{"formula": "V_O with added F near the a-Al2O3/a-InGaZnO4 interface", "case": "at a depth of 2.4 Å in amorphous InGaZnO4 from interface 1", "xc": "r²SCAN", "remark": "one site in one model; a nearby site is lower; a lower state of another sort isn't counted; a lower structure may be missing; not checked against measurements", "binding energy (positive if bound) relative to interstitial F 6.3 Å into the amorphous InGaZnO4 (Fermi level at the VBM of amorphous InGaZnO4) [eV]": 1.96}